Task: estimate the hybrid DFT (HSE06) result for a defect pair of O-site F and O-site Cl (F_{O}–Cl_{O}) in α-Al₂O₃ (charge -1, spin 1/2, about C1 symmetry, nucleus: O with 4 Al at 1.83 to 2.14 Å, 3.34 Å from the atom with the most spin) (remark: this charge is never the stable one).
Answer: Fermi contact hyperfine coupling a_iso of ¹⁷O -38.8 MHz, anisotropic part b of the ¹⁷O hyperfine interaction (A∥ = a_iso + 2b) -3.94 MHz, e²qQ/h for ¹⁷O 2.98 MHz, electric field gradient asymmetry parameter 0.47, integrated spin magnetization in the atom's Voronoi volume 0.034 electrons and s-orbital spin population in the atom's PAW sphere 0.004 electrons

Task: estimate the r2SCAN on HSE06 geometries result for a defect pair of Cu in an interstitial position and Hf-site Sn (Cuᵢ–Sn_{Hf}) in monoclinic HfO₂ (P2₁/c, monoclinic) (charge +2, spin 1/2, about C1 symmetry, nucleus: O with 1 Cu at 1.91 Å and 3 Hf at 2.15 to 2.21 Å, 1.91 Å from the atom with the most spin) (remark: in a test radical the isotropic part was over 25% off the all-electron value).
Answer: Fermi contact hyperfine coupling a_iso of ¹⁷O -43.4 MHz and anisotropic part b of the ¹⁷O hyperfine interaction (A∥ = a_iso + 2b) -18.5 MHz